DFT results

At the DFT-r2SCAN level, a-Sc<sub>0.7</sub>Al<sub>0.3</sub>O<sub>1.5</sub>/Si (remark: a learned potential made the glass; this method failed its lab check) shows a volumetric mass density of the gate dielectric of 3.483 g/cm3 and an ion-clamped dielectric constant of the insulator of 3.746.

According to DFT-r2SCAN, amorphous Ti0.8Al0.2O1.9 on 3C-SiC (remark: a learned potential made the glass; this method failed its lab check) has a volumetric mass density of the gate dielectric of 3.165 g/cm3 and an ion-clamped dielectric constant of the insulator of 4.156.